formula & symmetry & case & functional & remark & result \\
\hline
1,3-dimethylimidazol-2-ylidene adsorbed on hydroxylated monoclinic HfO2(-111), with 2.3 terminal OH and 2.3 bridging OH per nm² & - & coverage 0.76 per nm², intact & ωB97M-V//r2SCAN+rVV10 & not checked against measurements & adsorption energy (negative if bound) -1.84 eV \\
ligand exchange between [VO(O$_2$)(OH)$_2$]⁻ and H$_2$O$_2$ yielding [VO(O$_2$)$_2$(H$_2$O)]⁻ and H$_2$O in aqueous solution & - & ligand, in any protonation state: peroxide & ωB97M-V/SMD//B3LYP-D4 with 12 explicit outer waters plus a DLPNO-CCSD(T) correction found without them & not checked against measurements, and ωB97M-V/SMD's mean absolute error on binding constants is 1.8 log units; a large T1 diagnostic & log10 of the equilibrium constant at 25 °C 12.3 \\
substitutional chlorine impurity (Cl_O) in amorphous In$_2$O$_3$ & - & E$_F$ − E$_{CBM}$ = 0, vs. ½Cl$_2$ and ½O$_2$ & r2SCAN & a learned potential made the glass; not checked against measurements; some sites trap no further electrons & standard deviation over sites of the formation energy (charge +1) 0.51 eV \\
gas-phase reaction W(OMe)6 + H2O → W(OH)(OMe)5 + MeOH & - & - & transition-state theory on ωB97M(2)//PBE0-D3(BJ) & not checked against measurements; the barrier from the reactants' complex may be much higher & log10 of the rate per molecule in s⁻¹ under 100 Pa of the co-reactant (200 °C) -5.7; log10 of the rate per molecule in s⁻¹ under 100 Pa of the co-reactant (300 °C) -4.5; log10 of the rate per molecule in s⁻¹ under 100 Pa of the co-reactant (400 °C) -3.6 \\
InGaZnO4 & P2/m & interstitial O, with its cations ordered, net spin 1 μB at charge +1 and 0 μB at charge 0 & HISS & such barriers missed their lab check, and real ones can be far lower & classical capture barrier from the configuration-coordinate curves (electron capture at charge +1) 0.20 eV; Marcus capture barrier (electron capture at charge +1) 0.27 eV; classical capture barrier from the configuration-coordinate curves (hole capture at charge 0) 0.01 eV; Marcus capture barrier (hole capture at charge 0) 0.02 eV \\
monoclinic (P21/c) ZrO2 with Al on 6.25% of the cation sites and compensating vacancies on 1.56% of the O sites & - & clamped to the polar phase's (001) plane at -1% biaxial strain, in its own lowest orientation, one quasi-random Zr30Al2O63 cell & r2SCAN & not checked against measurements & computed band gap (counting any defect levels) 4.1 eV \\
clean Ge(100) (p(2×2), buckled dimers) & - & recoil ejection of Ge from the surface, kick along the outward normal to the Ge atom, which has 4 Ge-Ge bonds to the surface and lies 1.62 Å below the highest atom, 1.28 nm² cell at 0 K, one trajectory after a recoil of 9.06 eV & r2SCAN molecular dynamics & - & greatest force pulling the Ge back 3.66 eV/Å; rise of the Ge at the greatest force 0.77 Å; angle of its flight from the normal (as the Ge comes clear) 49 degrees; kinetic energy of its lateral motion (as the Ge comes clear) 0.35 eV; kinetic energy of the slab (as the Ge comes clear) 0.81 eV; largest displacement in the slab (as the Ge comes clear) 1.92 Å \\
Rh deposition on the (111) face of Rh via thermal ALD half-cycles of Rh(acac)3 and N$_2$O & - & doses: 10 Pa for 2 s then 100 Pa for 10 s, with 5 s purges, acac: acetylacetonate & a mean-field microkinetic model on r2SCAN+rVV10//rev-vdW-DF2 (worse than guessing on published processes) & this model missed its lab check; the model has no sink for the precursor's carbon, so any that stays limits growth; no sign that the precursor is stable; the slab's lower magnetic state isn't used & highest temperature of the ALD window (scanned from 50 to 400 °C) 400 °C \\
V_O + NH near the interface of a-SiO$_2$ on a-InGaZnO$_4$ (model no. 2) & - & depth in a-InGaZnO$_4$ = 1.3 Å, relative to interface 2 & HISS & one site in one model; a metastable level in HSE06; the same calculation in HSE06 missed its lab check & transition level above valence band of amorphous InGaZnO4 (+1/0) 1.50 eV \\
the gas-phase ligand exchange MoF6 + SiH2I2 → MoF5I + SiH2FI & - & - & transition-state theory with Eckart tunneling on PBE0-D3(BJ)//ωB97X-D3(BJ) & not checked against measurements & log10 of the rate constant in cm³ molecule⁻¹ s⁻¹ (100 °C, high-pressure limit) -28.5; log10 of the rate constant in cm³ molecule⁻¹ s⁻¹ (200 °C, high-pressure limit) -25.6; log10 of the rate constant in cm³ molecule⁻¹ s⁻¹ (300 °C, high-pressure limit) -23.7; log10 of the rate constant in cm³ molecule⁻¹ s⁻¹ (400 °C, high-pressure limit) -22.4 \\
gas-phase silylation reaction Ta(N(CH$_3$)$_2$)5 + SiH$_4$ → Ta(N(CH$_3$)$_2$)4(SiH$_3$) + HN(CH$_3$)$_2$ & - & - & ωB97X-D3(BJ) & - & activation entropy at 298 K and 1 bar (from separated reactants, singlet path) -153.5 J/(mol K); zero-point contribution to the activation enthalpy (from separated reactants, singlet path) 4.9 kJ/mol \\
cleavage of adsorbed BN(C(CH$_3$)(NCH$_3$))(CH$_3$) into surface-bound N,N'-dimethylacetamidinate and B* on the (111) face of iridium & - & Me-amd: N,N'-dimethylacetamidinate & r2SCAN+rVV10//rev-vdW-DF2 & not checked against measurements & reaction energy (each species adsorbed separately) 0.73 eV \\
amorphous Ga2O3 & - & O atom (of a hydroxyl; neighbours Ga at 1.89 Å (which has 4 O), Ga at 1.99 Å (5 O); H at 0.985 Å; 0.98 Å from the defect) at interstitial H (charge +1; as a hydroxyl; nearest metals Ga at 2.4 Å, Ga at 2.5 Å, Ga at 2.8 Å, Ga at 3.3 Å and Ga at 3.3 Å) & LAK ΔSCF on r2SCAN geometries & a learned potential made the glass; includes a lasting rearrangement of the glass; without the cell's charged background, about 0.2 eV higher per unit of positive charge & core-level O 1s binding-energy shift (relative to its element's mean in the defect-free film) 1.35 eV \\
F atom loss from gas-phase TeF$_6$⁻ to give TeF$_5$⁻ & - & - & ωB97M-V//ωB97X-D3(BJ) & not checked against measurements & dissociation energy at 0 K 2.09 eV \\
Al2Lu & Fd-3m & - & RPBE + defect scattering theory & not checked against measurements; this defect holds the excess only above a site fraction of about 1e-11 at 400 °C & residual resistivity per at.% of excess Lu (dilute limit, with Lu on Al's site as the compensating defect) 35.1 μΩ cm \\
am-Al$_2$O$_3$ with a surface OH concentration of 7.2 per nm² & - & Ti atom (bonded to 4 Br, and to 2 O of the surface) of intact adsorbed TiBr4, θ = 0.90 nm⁻² & r2SCAN ΔSCF on r2SCAN+rVV10 geometries & not checked against measurements; one small patch, and a learned potential made the glass; the surface is metastable, as it has a lower form; partly dissociated, with a bond stretched by over 18%; a bond of the surface opens; less sure, as electrons probably drifted into a level that the hole pulls down; less sure for a transition metal in a compound & core-level Ti 2p3/2 binding-energy shift (relative to Ti bonded to 4 Br in gaseous TiBr4) -1.51 eV; final-state (screening) part of the Ti 2p3/2 shift (relative to Ti bonded to 4 Br in gaseous TiBr4) -1.05 eV \\